{"formula": "substitutional Zn on an Hf site near the amorphous HfO₂/amorphous InGaZn₄O₇ interface", "case": "1.1 Å into the amorphous HfO2 from interface 2, at a site bonded to 6 O", "xc": "HISS", "remark": "one site in one model; a metastable level in HSE06; not converged with the cell's size; the same calculation in HSE06 missed its lab check", "(-1/-2) charge transition level above the VBM of amorphous InGaZn₄O₇ [eV]": 1.64}